First-principles data

gaseous Ru(dmamp)2, dmamp: 1-dimethylamino-2-methyl-2-propoxo by ωB97M-V//PBE0-D3(BJ) → energy of the broken-symmetry singlet relative to the triplet 10.1 kJ/mol
layered Ruddlesden-Popper perovskite Ba$_{4}$Hf$_{3}$O$_{10}$, stress-free, space group I4/mmm, the ideal Ruddlesden-Popper cell's axes a ≤ b, single domain at 0 K and fixed strain by GGA-PBEsol (remark: its symmetry isn't settled) → static permittivity along a 42.1, static permittivity along b 42.1, static permittivity along c 26.5
BH$_{2}$Cl* → BH$_{2}$* + Cl* on Mo(321) by harmonic transition-state theory on RPBE//rev-vdW-DF2 → log10 of the forward rate constant in s⁻¹ (200 °C) 12.8, log10 of the forward rate constant in s⁻¹ (300 °C) 12.9, log10 of the forward rate constant in s⁻¹ (400 °C) 12.9, log10 of the backward rate constant in s⁻¹ (300 °C, per site at unit coverages) -0.9, log10 of the reaction probability per collision from the gas (300 °C) 0.0
polar orthorhombic (Pca21) HfO2 with Te on 12.5% of the cation sites, stress-free, one quasi-random Hf28Te4O64 cell, single domain, axis 1 the long one and 3 along the polarization as counted from fluorite by r²SCAN+rVV10 (remark: not checked against measurements) → elastic constant C44 97 GPa, elastic constant C55 97 GPa, elastic constant C66 121 GPa
Ru(0001), with a quarter layer of O in hcp hollows (2×2), C atom (bonded to 3 H and S) of intact adsorbed MeSO3H, coverage 0.99 per nm² by r²SCAN+rVV10 (remark: at best metastable, as a reacted form is lower) → bond length C-H 1.09 Å, bond length C-S 1.76 Å, height above the adsorbate-free surface's top heavy atom 2.5 Å
V_O with added S near the a-HfO$_{2}$/a-In$_{3}$GaZn$_{2}$O$_{8}$ interface, distance from interface 1 into the amorphous In$_{3}$GaZn$_{2}$O$_{8}$: 0.5 Å by HSE (remark: one site in one model; a metastable level; the glass itself may hold the carrier; this method missed its lab check) → transition level above valence band of amorphous In3GaZn2O8 (+2/+1) 1.96 eV, transition level above valence band of amorphous In3GaZn2O8 (+1/0) 0.45 eV
O3≡Si• dangling bond near the SiO$_{2}$/Si$_{0.75}$Ge$_{0.25}$(001) interface, with the Si$_{0.75}$Ge$_{0.25}$ pseudomorphically strained to Si, 3.6 Å into the amorphous SiO2 from interface 2, total charge 0, reaction: Si-H + H2O → Si-OH + H2 by RPBE (remark: one path at one site in one model; not checked against measurements) → forward barrier 1.41 eV
the aqueous cleavage of the Zr-O bond of Zr(OH)3-OSi(OH)3 (a cluster model of a silicate of Zr) by water, 3 further explicit waters, in pure water, hydrolysis by r²SCAN-D4/SMD//B3LYP-D4 (remark: this method missed its lab check; the metal has fewer neighbors than in many solids, so may react far more easily than its film; the metal may hold too few waters; ωB97M-V's barriers on metals are below measured ones; forms with a further bridge, which can be much lower, were left out) → Gibbs energy barrier at 25 °C (largest rise from the reactants or any minimum reached first) 46.4 kJ/mol, log10 of the Eyring rate per bond in s⁻¹ (25 °C, in pure water) 4.7
OH-terminated amorphous Al$_{2}$O$_{3}$ (7.2 OH nm⁻²), reaction [C4H10N]* + MoO2Cl2 → Cl* + [C4H10N]MoO2Cl at a full inhibitor layer of butylamine (bound by BuNH2 + OH* → C4H10N* + H2O; 3.6 per nm²), surface cell area 1.11 nm², p = 10 Pa by transition-state theory on rev-vdW-DF2//r²SCAN+rVV10 (remark: not checked against measurements; from a constrained structure, not a true saddle; one patch of a glass that a learned potential made; the separated products may be too high; the slab has a lower form; with estimated vibrations) → log10 of the net rate per site in s⁻¹, ignoring competing reactions (250 °C) -8.0, log10 of the net rate per site in s⁻¹, ignoring competing reactions (400 °C) -6.4, log10 of the net rate per site in s⁻¹, ignoring competing reactions (550 °C) -5.3
polar Pca2₁ phase of Hf$_{0.5}$Zr$_{0.5}$O$_{2}$ with 6.25 cat.% Ce, (111) film, -1% biaxial strain, Hf$_{15}$Zr$_{15}$Ce$_{2}$O$_{64}$ SQS cell, single domain, axis 1 = long axis, axis 3 ∥ P (fluorite reference) by r²SCAN (remark: not checked against measurements) → piezoelectric constant e33 -1.51 C/m², piezoelectric constant e31 -1.56 C/m², piezoelectric constant e32 -1.63 C/m², piezoelectric constant e15 -0.19 C/m², piezoelectric constant e24 0.71 C/m²
vacant O site near the boundary between non-crystalline SiO$_{2}$ and non-crystalline InGaZnO$_{4}$, at a depth of 0.8 Å in amorphous InGaZnO$_{4}$ from interface 1, with 1 Ga, 1 In and 1 Si nearest neighbors by HSE (remark: one site in one model; one charge is only metastable; the glass itself may hold the carrier; a lower structure may be missing; this method missed its lab check; includes rebonding) → mass-weighted displacement ΔQ between the charge states (+2/0) 24.2 amu^½ Å
H interstitial in 3:1:1 (In:Ga:Zn) amorphous In-Ga-Zn oxide, realization no. 5 of the 168-atom cell by r²SCAN (remark: a learned potential made the glass; the activation energy is too high, to judge by measurements) → long-range migration barrier from the deepest site (charge +1) 1.31 eV
SiCl$_{4}$ adsorbed on germanium (100)-(2×1) terminated with one Cl per dimer atom, not dissociated, surface concentration 0.78E14 cm-2 by r²SCAN+rVV10 → deformation energy of the surface 0.00 eV, deformation energy of the adsorbate 0.00 eV, interaction energy of the deformed adsorbate and surface -0.27 eV, nonlocal dispersion term of the adsorption energy -0.21 eV, zero-point energy change on adsorption 0.01 eV, highest harmonic wavenumber of the adsorbate 614 cm-1
wurtzite GaN in P63mc, F on N's site next to interstitial F, charge +1, atom: F with 2 Ga at 1.85 to 1.91 Å and 1 F at 2.13 Å, part of the defect by PBEsol ΔSCF on r²SCAN geometries (remark: such values missed their lab check, which had only other elements) → core-level F 1s binding-energy shift (relative to F on N's site at charge +2) -1.35 eV
amorphous In-Zn oxide (In:Zn = 1:1), In atom (bonded to 5 O at 2.06 to 2.31 Å), defect-free, quenched sample 4 by r²SCAN with semicore states (remark: such values missed their lab check, which had only other elements; a learned potential made the glass) → quadrupole coupling C_Q of ¹¹⁵In 219 MHz
C$_{6}$H$_{6}$* → c-[CCHCHCHCHCH]* + H* step on the Co(0001) slab by harmonic transition-state theory on rev-vdW-DF2 (remark: this method missed its lab check on barriers) → log10 of the forward rate constant in s⁻¹ (200 °C) 3.8, log10 of the forward rate constant in s⁻¹ (300 °C) 5.4, log10 of the forward rate constant in s⁻¹ (400 °C) 6.6, log10 of the backward rate constant in s⁻¹ (300 °C, per site at unit coverages) 9.8, log10 of the reaction probability per collision from the gas (300 °C) 0.0
[RuF2(H2O)4]⁺/⁰ couple in water by ωB97M-V/SMD//B3LYP-D4 with no outer waters and a literature proton hydration energy (remark: this method missed its lab check; the method's mean absolute error on like measurements is 0.49 V) → standard reduction potential vs SHE -0.11 V
gas-phase reaction ReO3H → ReO3 + H by PBE0-D3(BJ) (remark: not checked against measurements) → bond dissociation enthalpy at 298 K 330.4 kJ/mol, reaction entropy at 298 K and 1 bar 120 J/(mol K)
free-standing (011) slab of polar orthorhombic (Pca21) Hf$_{0.5}$Zr$_{0.5}$O$_{2}$ with 8 cation layers, polarization along the c axis, alternating Hf/Zr layers, NH$_{2}$⁻ added to the positive side and H⁺ to the negative side, 1 of each per 37 Å² surface cell by r²SCAN+rVV10 (remark: not checked against measurements; sensitive to the arrangement of H; the k-mesh can miss a band edge) → ionisation energy (polarization's positive face) 5.80 eV, ionisation energy (polarization's negative face) 4.87 eV, electron affinity (polarization's positive face) 2.74 eV, electron affinity (polarization's negative face) 1.81 eV, calculated band gap (counting any surface states) 3.07 eV
α-cristobalite SiO$_{2}$(101) with 4.9 Q³ silanols/nm², N atom (in C8H23HfN4; bonded to 2 C and Hf; one of 2 alike) of the adsorbed product of the step O-Hf(NEtMe)3* + Me2NNH2 → O-Hf(NEtMe)2(NHNMe2)* + HNEtMe (earlier: Hf(NEtMe)4 binds at O-H and loses NEtMe as HNEtMe), adsorption density 0.61 nm⁻² by HSE06 ΔSCF on r²SCAN+rVV10 geometries (remark: not checked against measurements; the product may have lower forms) → core-level N 1s binding-energy shift (relative to N bonded to 2 C and Hf in gaseous Hf(NEtMe)4) -0.16 eV
Pt(111) (clean surface), H2O adsorbed on a full inhibitor layer of (dimethylamino)trimethylsilane (bound by SiMe3(NMe2) → SiC5H14N* + ½ H2; 1.8 per nm²), surface cell area 1.67 nm², p = 10 Pa by transition-state theory on r²SCAN+rVV10 (remark: this method missed its lab check on layers' densities and losses) → log10 of the equilibrium fractional coverage by the intact molecule, ignoring reactions (250 °C) -7.0
clean Si(111)-2×2 with adatoms, band of the bend of SiH bonded to four Si (2 modes per cell) at the reacting site after the step SiH3CH3(g) → SiH2CH3* + H* (at an adatom and the nearest rest atom (bare Si and bare Si)), computational cell 1.5 nm² in area by GGA-PBEsol (remark: the product may have lower forms) → harmonic wavenumber (intensity-weighted mean) 542 cm-1
LiPd$_{2}$Tl in I4/mmm, #139, at the r2SCAN equilibrium geometry by PBEsol + Boltzmann transport with a constant mean free path (remark: the same calculation in r2SCAN missed its lab check; the mean Hall coefficient's sign depends on the scattering that is assumed; so anisotropic that a polycrystal's value can lie far from the mean) → ordinary weak-field Hall coefficient at 295 K (negative if electron-like) (field along a) -0.826 ×10⁻¹⁰ m³/C, ordinary weak-field Hall coefficient at 295 K (negative if electron-like) (field along c) 1.97 ×10⁻¹⁰ m³/C, ordinary weak-field Hall coefficient at 295 K (negative if electron-like) (averaged over directions) 0.104 ×10⁻¹⁰ m³/C
in-layer Te interstitial defect in free-standing ML 2H-MoTe$_{2}$ by rev-vdW-DF2 (remark: the same atoms are lower as another defect; such values missed their lab check) → transition level above valence band (+1/0) 0.44 eV, transition level below conduction band (+1/0) 0.66 eV, transition level relative to the vacuum level (+1/0) -4.64 eV, transition level above valence band (0/-1) 1.06 eV, transition level below conduction band (0/-1) 0.05 eV, transition level relative to the vacuum level (0/-1) -4.02 eV